Relaxed structures from a DFT study of P on B's site at the B core of the 90° Shockley partial in BAs (F-43m)

They can include metastable forms and reference structures, such as a clean host or a free molecule. Learned potentials proposed many of the starting structures, and made any amorphous part.

The defect in the dipole's cell (As288B287P), relaxed in r2SCAN:
576
Lattice="16.5858 -16.6472 0.0114 18.557 16.6472 -0.0169 0 0 13.5337" pbc="T T T"
As 17.325 -14.207 0.032
B 19.235 -13.494 0.029
As 13.278 -11.453 0.022
As 19.146 -11.424 0.021
B 15.232 -10.745 0.024
B 21.061 -10.702 0.013
As 9.28 -8.693 0.017
As 15.2 -8.662 0.019
As 21.031 -8.65 0.012
B 11.253 -7.975 0.004
B 17.158 -7.968 0.018
As 17.179 -5.891 0.019
As 22.972 -5.926 0.004
B 24.91 -5.292 0.015
B 7.257 -5.181 0.012
B 13.262 -5.187 0.013
B 19.141 -5.2 0.016
As 24.938 -3.267 0.016
As 30.63 -3.195 0.007
As 7.186 -3.089 0.007
As 13.344 -3.102 0.015
As 19.226 -3.126 0.02
B 26.852 -2.6 0.003
B 3.217 -2.431 0.029
B 15.356 -2.422 0.018
B 21.192 -2.44 0.013
As 21.378 -0.366 0.01
As 15.579 -0.347 0.03
B 17.562 0.348 0.021
B 23.361 0.29 -0.004
B 0.994 0.354 0.046
As 17.799 2.421 0.017
As 29.967 2.37 0.026
As 6.455 2.486 -0.002
B 19.787 3.116 0.017
B 31.921 3.113 0.019
B 14.035 3.187 0.006
As 14.083 5.239 -0.004
As 19.892 5.191 0.012
B 27.837 5.83 0.002
B 16.028 5.909 0.007
B 21.876 5.872 0.012
As 16.057 7.972 0.003
As 21.907 7.957 0.008
B 12.195 8.643 -0.009
B 23.877 8.647 0.006
B 17.999 8.664 0.005
As 12.185 10.679 -0.008
As 17.978 10.735 0.004
As 23.859 10.743 0.004
B 14.1 11.394 -0.003
B 19.917 11.432 0.005
As 19.838 13.508 0.009
B 15.933 14.184 0.009
As 32.275 -0.38 0.053
As 2.991 -0.34 0.072
B 30.26 0.296 0.058
B 6.735 0.388 0.078
B 11.597 0.531 0.3
B 9.944 0.517 0.991
As 9.129 2.436 1.518
As 10.301 -3.023 1.594
B 7.351 5.981 1.645
As 14.41 -14.218 1.719
B 16.334 -13.501 1.721
As 16.236 -11.429 1.715
As 22.03 -11.39 1.697
B 12.254 -10.791 1.713
B 18.17 -10.728 1.712
As 12.235 -8.68 1.703
As 18.136 -8.657 1.709
As 23.925 -8.634 1.68
B 8.29 -7.975 1.709
B 14.21 -7.975 1.712
B 20.076 -7.956 1.705
B 25.867 -7.987 1.697
As 25.871 -5.958 1.701
As 14.23 -5.882 1.712
As 20.096 -5.891 1.707
As 8.289 -5.85 1.699
B 27.808 -5.322 1.694
B 16.212 -5.197 1.712
B 22.044 -5.208 1.699
B 10.279 -5.139 1.653
As 27.809 -3.3 1.682
As 4.243 -3.107 1.723
As 16.298 -3.117 1.718
As 22.117 -3.141 1.706
B 29.701 -2.566 1.725
B 24.07 -2.48 1.7
B 6.2 -2.37 1.734
B 12.382 -2.374 1.687
B 18.286 -2.426 1.714
As 18.474 -0.352 1.722
As 24.213 -0.395 1.722
B 20.465 0.338 1.716
B 26.199 0.277 1.663
B 33.246 0.345 1.708
B 14.696 0.357 1.733
As 26.736 2.301 1.691
As 14.911 2.431 1.708
As 20.741 2.407 1.707
As 3.631 2.456 1.714
B 28.87 2.969 1.706
B 16.869 3.129 1.708
B 22.779 3.073 1.706
B 5.507 3.202 1.695
P 11.167 3.304 1.703
As 28.827 5.106 1.701
As 16.97 5.2 1.701
As 22.857 5.16 1.701
As 11.204 5.529 1.692
B 24.861 5.821 1.701
B 18.932 5.894 1.701
B 13.185 5.965 1.696
As 24.878 7.943 1.696
As 13.173 8.008 1.694
As 18.968 7.969 1.698
B 15.106 8.672 1.695
B 20.928 8.662 1.698
As 15.078 10.726 1.694
As 20.911 10.745 1.699
B 17 11.425 1.696
B 22.866 11.452 1.697
As 16.924 13.491 1.696
B 18.835 14.201 1.697
As 18.625 16.292 1.703
As 29.44 -0.542 1.836
As 12.738 -0.306 1.773
B 3.963 0.377 1.776
As 6.029 -0.27 1.872
As 9.841 -0.264 3.047
As 27.152 -0.59 3.232
B 9.398 -2.322 3.296
B 8.314 3.298 3.289
As 8.315 5.318 3.315
As 17.331 -14.203 3.414
B 19.239 -13.486 3.415
As 13.288 -11.451 3.403
As 19.15 -11.419 3.404
B 15.239 -10.742 3.404
B 21.069 -10.707 3.397
As 9.278 -8.694 3.399
As 15.205 -8.662 3.401
As 21.04 -8.648 3.394
B 11.248 -7.964 3.389
B 17.161 -7.966 3.4
B 22.973 -7.954 3.38
As 17.184 -5.891 3.4
As 22.987 -5.906 3.389
As 11.256 -5.846 3.373
B 24.931 -5.252 3.387
B 13.25 -5.171 3.403
B 19.144 -5.196 3.399
B 7.308 -5.12 3.4
As 24.965 -3.205 3.392
As 30.656 -3.213 3.413
As 13.311 -3.077 3.415
As 19.234 -3.124 3.402
As 7.292 -2.983 3.398
B 26.908 -2.593 3.377
B 3.201 -2.434 3.407
B 15.338 -2.414 3.413
B 21.198 -2.436 3.401
As 21.391 -0.364 3.41
As 32.378 -0.372 3.408
As 2.973 -0.341 3.423
B 23.372 0.285 3.446
B 30.433 0.298 3.401
B 0.999 0.357 3.406
B 17.549 0.352 3.426
As 23.725 2.35 3.419
As 17.8 2.423 3.402
As 29.999 2.366 3.385
As 6.44 2.557 3.413
B 25.818 2.982 3.421
B 19.79 3.118 3.396
B 31.94 3.121 3.387
B 14.018 3.151 3.406
As 25.846 5.107 3.409
As 14.072 5.219 3.4
As 19.895 5.195 3.392
B 27.838 5.828 3.393
B 16.023 5.897 3.392
B 21.881 5.878 3.39
B 10.228 6.005 3.415
As 10.245 8.034 3.397
As 16.053 7.963 3.389
As 21.915 7.969 3.388
B 12.198 8.657 3.391
B 17.996 8.658 3.39
B 23.892 8.666 3.386
As 12.191 10.692 3.387
As 17.976 10.729 3.389
As 23.886 10.778 3.385
B 14.115 11.385 3.397
B 19.912 11.428 3.389
As 19.832 13.503 3.389
B 15.957 14.183 3.392
As 15.55 -0.34 3.454
B 11.789 0.326 3.461
As 12.118 2.385 3.557
B 6.922 0.562 3.699
B 8.565 0.551 4.411
As 9.178 2.516 4.94
As 10.288 -3.021 5.049
B 7.363 5.97 5.039
As 14.406 -14.22 5.106
B 16.332 -13.503 5.107
As 16.235 -11.431 5.099
As 22.03 -11.378 5.097
B 12.28 -10.758 5.091
B 18.17 -10.729 5.097
As 12.251 -8.664 5.082
As 18.135 -8.658 5.093
As 23.933 -8.633 5.067
B 8.288 -7.978 5.09
B 14.219 -7.966 5.09
B 20.074 -7.959 5.087
B 25.866 -7.957 5.093
As 8.288 -5.855 5.088
As 14.238 -5.88 5.089
As 20.095 -5.897 5.088
As 25.875 -5.923 5.088
B 27.817 -5.287 5.089
B 16.218 -5.196 5.091
B 22.038 -5.214 5.082
B 10.272 -5.139 5.07
As 27.817 -3.253 5.088
As 22.117 -3.159 5.087
As 4.224 -3.125 5.091
As 16.307 -3.12 5.095
B 24.054 -2.494 5.088
B 29.692 -2.502 5.091
B 6.158 -2.373 5.088
B 12.336 -2.374 5.131
B 18.292 -2.425 5.092
As 24.364 -0.474 5.092
As 18.492 -0.351 5.101
As 29.584 -0.398 5.092
B 20.466 0.343 5.092
B 27.585 0.269 5.085
B 33.283 0.346 5.1
B 3.846 0.373 5.13
As 26.988 2.304 5.085
As 14.911 2.435 5.118
As 20.732 2.414 5.089
As 3.628 2.463 5.099
B 16.875 3.127 5.095
B 22.753 3.092 5.087
B 28.955 3.063 5.085
B 5.507 3.224 5.107
B 11.108 3.19 5.109
As 11.183 5.25 5.075
As 16.97 5.201 5.088
As 22.848 5.173 5.084
As 28.879 5.155 5.079
B 24.848 5.844 5.081
B 13.125 5.912 5.084
B 18.933 5.89 5.085
As 13.151 7.963 5.079
As 18.968 7.965 5.083
As 24.872 7.952 5.078
B 15.092 8.643 5.081
B 20.927 8.656 5.081
As 15.08 10.697 5.08
As 20.907 10.738 5.08
B 17.001 11.418 5.082
B 22.859 11.44 5.077
As 16.934 13.489 5.083
B 18.848 14.201 5.086
As 18.665 16.296 5.097
As 5.796 -0.289 5.179
B 14.582 0.364 5.16
As 12.506 -0.288 5.275
As 8.669 -0.274 6.415
B 9.133 -2.337 6.67
B 23.367 0.285 6.735
B 25.818 2.982 6.748
B 8.335 3.264 6.669
As 8.317 5.292 6.72
As 17.331 -14.204 6.804
B 19.238 -13.49 6.801
As 13.287 -11.448 6.788
As 19.151 -11.419 6.79
B 15.238 -10.74 6.791
B 21.065 -10.694 6.784
As 9.28 -8.693 6.781
As 15.203 -8.659 6.785
As 21.038 -8.641 6.779
B 11.253 -7.974 6.771
B 17.16 -7.964 6.785
B 22.972 -7.952 6.763
As 11.27 -5.867 6.755
As 17.181 -5.889 6.785
As 22.987 -5.905 6.77
B 7.256 -5.177 6.779
B 13.262 -5.187 6.781
B 19.142 -5.196 6.781
B 24.93 -5.25 6.783
As 24.964 -3.206 6.782
As 30.653 -3.215 6.769
As 7.187 -3.086 6.775
As 13.345 -3.103 6.787
As 19.23 -3.124 6.784
B 26.906 -2.593 6.797
B 3.219 -2.43 6.8
B 15.357 -2.422 6.785
B 21.196 -2.436 6.776
As 21.386 -0.364 6.776
As 32.372 -0.373 6.785
As 3.001 -0.338 6.849
As 15.581 -0.347 6.804
B 17.564 0.349 6.788
B 30.428 0.298 6.785
B 1.013 0.356 6.827
As 23.724 2.35 6.756
As 17.803 2.422 6.788
As 29.999 2.366 6.787
As 6.482 2.49 6.781
As 12.069 2.548 6.82
B 19.79 3.116 6.784
B 31.939 3.123 6.785
B 14.003 3.184 6.784
As 25.846 5.108 6.754
As 14.081 5.234 6.779
As 19.893 5.192 6.779
B 27.838 5.828 6.764
B 16.024 5.909 6.777
B 21.876 5.872 6.778
B 10.241 5.961 6.755
As 10.25 7.995 6.756
As 16.057 7.968 6.776
As 21.907 7.958 6.775
B 12.193 8.646 6.766
B 23.877 8.648 6.772
B 17.998 8.663 6.774
As 12.188 10.683 6.767
As 17.98 10.733 6.775
As 23.859 10.745 6.771
B 14.111 11.381 6.762
B 19.918 11.432 6.775
As 19.842 13.507 6.779
B 15.953 14.182 6.772
As 27.142 -0.59 6.933
B 6.738 0.394 6.851
B 11.597 0.564 7.077
B 9.945 0.563 7.763
As 9.32 2.54 8.295
As 23.928 -8.64 8.445
B 10.279 -5.135 8.419
As 10.302 -3.017 8.361
As 29.435 -0.54 8.352
B 7.356 5.976 8.412
As 14.408 -14.218 8.489
B 16.332 -13.501 8.491
As 16.235 -11.43 8.482
As 22.035 -11.392 8.464
B 12.254 -10.791 8.476
B 18.17 -10.728 8.479
As 12.235 -8.68 8.469
As 18.136 -8.657 8.475
B 8.29 -7.974 8.473
B 14.21 -7.975 8.478
B 20.075 -7.955 8.471
B 25.869 -7.993 8.459
As 25.872 -5.964 8.463
As 14.231 -5.883 8.479
As 20.096 -5.891 8.471
As 8.289 -5.848 8.465
B 27.807 -5.323 8.477
B 16.212 -5.197 8.478
B 22.044 -5.208 8.465
As 27.808 -3.302 8.491
As 4.243 -3.107 8.492
As 16.299 -3.118 8.484
As 22.117 -3.141 8.468
B 29.7 -2.565 8.456
B 24.07 -2.479 8.473
B 6.199 -2.369 8.502
B 12.383 -2.365 8.455
B 18.286 -2.426 8.478
As 18.476 -0.352 8.489
As 24.213 -0.394 8.456
As 12.73 -0.295 8.54
B 20.466 0.338 8.477
B 26.198 0.277 8.506
B 33.246 0.345 8.483
B 14.691 0.362 8.5
As 26.736 2.301 8.478
As 14.906 2.439 8.474
As 20.743 2.407 8.473
As 3.635 2.455 8.483
B 28.869 2.969 8.464
B 16.866 3.129 8.476
B 22.779 3.073 8.469
B 5.51 3.199 8.46
B 11.165 3.316 8.455
As 28.827 5.106 8.459
As 16.969 5.2 8.469
As 22.857 5.161 8.467
As 11.203 5.319 8.458
B 24.86 5.822 8.463
B 13.141 5.944 8.462
B 18.931 5.893 8.469
As 24.878 7.943 8.46
As 13.161 7.98 8.461
As 18.968 7.969 8.467
B 15.092 8.663 8.464
B 20.927 8.662 8.466
As 15.074 10.719 8.464
As 20.911 10.745 8.467
B 16.997 11.422 8.465
B 22.865 11.453 8.465
As 16.922 13.489 8.466
B 18.834 14.2 8.469
As 18.624 16.291 8.484
As 6.03 -0.27 8.643
B 3.964 0.376 8.552
As 9.841 -0.247 9.793
B 8.337 3.283 10.012
B 22.963 -7.971 10.143
As 11.256 -5.845 10.138
B 24.909 -5.293 10.148
B 9.399 -2.309 10.06
As 32.28 -0.379 10.14
B 30.265 0.295 10.126
As 29.967 2.369 10.146
As 12.03 2.476 10.12
As 14.068 5.212 10.15
As 8.324 5.304 10.079
B 10.242 5.978 10.137
As 10.249 8.002 10.146
As 17.324 -14.206 10.184
B 19.233 -13.49 10.18
As 13.279 -11.456 10.168
As 19.146 -11.424 10.171
B 15.232 -10.747 10.17
B 21.064 -10.714 10.16
As 9.278 -8.693 10.163
As 15.202 -8.666 10.168
As 21.033 -8.657 10.159
B 11.248 -7.963 10.155
B 17.158 -7.969 10.167
As 17.181 -5.893 10.167
As 22.972 -5.928 10.153
B 13.251 -5.171 10.17
B 19.142 -5.199 10.164
B 7.309 -5.119 10.166
As 24.938 -3.267 10.155
As 30.631 -3.195 10.173
As 13.311 -3.076 10.177
As 19.23 -3.127 10.166
As 7.295 -2.982 10.163
B 26.853 -2.601 10.169
B 3.197 -2.435 10.177
B 15.339 -2.414 10.179
B 21.194 -2.44 10.164
As 21.382 -0.366 10.177
As 2.962 -0.343 10.199
As 15.55 -0.34 10.214
B 23.365 0.291 10.184
B 0.98 0.354 10.186
B 11.78 0.388 10.207
B 17.549 0.351 10.192
As 17.801 2.423 10.165
As 23.721 2.355 10.186
As 6.46 2.556 10.162
B 25.812 3.001 10.191
B 13.977 3.147 10.158
B 19.79 3.118 10.162
B 31.921 3.111 10.152
As 25.842 5.117 10.173
As 19.895 5.195 10.158
B 27.837 5.83 10.156
B 16.016 5.897 10.158
B 21.881 5.878 10.156
As 16.049 7.962 10.155
As 21.915 7.968 10.154
B 12.194 8.645 10.152
B 17.992 8.658 10.158
B 23.892 8.666 10.151
As 12.186 10.677 10.156
As 17.972 10.73 10.157
As 23.887 10.778 10.151
B 14.099 11.395 10.159
B 19.909 11.428 10.158
As 19.827 13.503 10.159
B 15.935 14.185 10.154
As 26.619 -0.587 10.281
B 6.92 0.56 10.462
B 8.564 0.549 11.161
As 9.176 2.514 11.683
As 12.25 -8.664 11.849
As 23.927 -8.645 11.829
B 25.862 -7.974 11.835
As 25.864 -5.946 11.848
B 22.029 -5.231 11.848
B 10.273 -5.139 11.836
As 10.288 -3.02 11.809
As 14.907 2.436 11.847
B 5.504 3.221 11.848
B 11.104 3.191 11.784
As 11.181 5.249 11.818
As 16.969 5.2 11.849
As 28.874 5.163 11.846
B 24.846 5.85 11.848
B 13.125 5.909 11.837
B 7.361 5.961 11.792
As 13.15 7.958 11.838
As 18.968 7.965 11.848
As 24.871 7.955 11.845
B 15.086 8.65 11.845
B 20.926 8.655 11.848
As 15.07 10.709 11.845
As 20.906 10.737 11.846
B 16.991 11.423 11.848
B 22.858 11.438 11.843
As 16.916 13.497 11.85
As 14.38 -14.223 11.872
B 16.317 -13.512 11.873
As 16.226 -11.438 11.866
As 22.027 -11.383 11.859
B 12.276 -10.759 11.858
B 18.163 -10.736 11.863
As 18.129 -8.664 11.859
B 8.288 -7.978 11.856
B 14.218 -7.967 11.857
B 20.069 -7.967 11.853
As 8.289 -5.856 11.854
As 14.238 -5.881 11.855
As 20.086 -5.905 11.855
B 27.803 -5.301 11.851
B 16.217 -5.197 11.858
As 27.784 -3.27 11.853
As 22.092 -3.175 11.854
As 4.223 -3.127 11.857
As 16.307 -3.121 11.86
B 24.036 -2.564 11.853
B 29.646 -2.498 11.856
B 6.157 -2.376 11.853
B 12.334 -2.372 11.891
B 18.292 -2.426 11.859
As 24.284 -0.542 11.858
As 18.489 -0.352 11.867
As 29.439 -0.413 11.858
As 5.792 -0.292 11.939
B 20.462 0.344 11.86
B 27.508 0.299 11.852
B 33.176 0.34 11.866
B 3.844 0.371 11.896
B 14.582 0.366 11.919
As 26.975 2.337 11.851
As 20.729 2.414 11.856
As 3.625 2.46 11.859
B 16.873 3.126 11.856
B 22.748 3.092 11.854
B 28.943 3.077 11.851
As 22.847 5.174 11.851
B 18.932 5.89 11.851
B 18.833 14.201 11.853
As 18.607 16.29 11.864
As 12.503 -0.286 11.993
As 8.662 -0.289 13.159
B 9.134 -2.348 13.435
As 26.608 -0.586 13.418
As 12.139 2.463 13.4
B 8.311 3.268 13.394
B 22.963 -7.967 13.526
As 11.27 -5.868 13.521
As 23.72 2.354 13.522
B 25.812 3.001 13.511
As 25.841 5.118 13.523
As 8.304 5.296 13.486
B 10.224 5.979 13.481
As 10.242 8.017 13.512
